DFT results

tetragonal GaCo7 (space group I4/mmm) was studied in PBEsol, where its calculated band gap equals 0.0 eV. Within HSE12s, trigonal ordered Zr0.5Ti2.5C2 (space group P3m1) is found to have a calculated band gap of 0.0 eV. Within r2SCAN, orthorhombic Al2Cu3Mn (space group Cmmm) (at 8 GPa) is found to have a calculated band gap of 0.0 eV. hexagonal ZnMn6Ge (space group P-6m2) was studied in HSE06, where its calculated band gap equals 0.0 eV.